When Ta7Pt (I4/mmm) (-1.5% uniaxial strain along [100], other dimensions held) is calculated with DFT-r2SCAN, the mean NN distance is 2.789 Å, the shortest Pt nearest-neighbour distance is 2.807 Å and the longest center-to-vertex distance in the Pt coordination polyhedron is 2.833 Å.
We ran DFT-PBEsol on CsTl2I3 (P-3m1) and found that its single-crystal elastic constant C13 is 13.56 GPa, its single-crystal elastic constant C33 is 19.12 GPa, its single-crystal elastic constant C44 is 12.37 GPa, its Poisson's ratio (Voigt–Reuss–Hill average) is 0.322, its longitudinal sound velocity vl (polycrystalline) is 2.029 km s⁻¹ and its aggregate shear-wave velocity VS is 1.039 km s⁻¹.
When TaV3Mo4 (Pmmm) is calculated with DFT-PBEsol, the Debye temperature from elastic constants is 380.2 K.
We ran SevenNet-l3i5 (machine-learned potential) on ZnGaAlSeTe3 (P1, triclinic) and found that its arithmetic mean of the Voigt and Reuss shear moduli is 18.22 GPa, its E_Hill is 45.65 GPa, its Poisson's ratio (Voigt–Reuss–Hill average) is 0.253, its longitudinal sound velocity vl (polycrystalline) is 3.356 km s⁻¹, its aggregate shear-wave velocity VS is 1.930 km s⁻¹ and its Debye temperature from elastic constants is 204.8 K.
When ordered Mg0.75Hg0.25S (Cmmm, orthorhombic) is calculated with PET-OMat-S (machine-learned potential), the arithmetic mean of the Voigt and Reuss shear moduli is 25.15 GPa, the E_Hill is 67.66 GPa, the Poisson's ratio (Voigt–Reuss–Hill average) is 0.345, the longitudinal sound velocity vl (polycrystalline) is 4.922 km s⁻¹, the aggregate shear-wave velocity VS is 2.393 km s⁻¹ and the Debye temperature from elastic constants is 300.1 K.
When ordered Cd0.5Zn0.5Se (Pmn2_1, orthorhombic) is calculated with PET-MAD-S 1.6 (machine-learned potential), the cell volume per atom is 25.6 Å3/atom.
When the tin lead silicide Sn2PbSi5 (Cm, monoclinic) is calculated with DFT-HSE06, the calculated Eg is 0.40 eV.
When the cesium potassium palladium iodide CsKPdI4 (Pmmm, orthorhombic) is calculated with DFT-HSE06, the frequency of the highest optical mode at Γ in the computed cell is 208.0 cm⁻¹.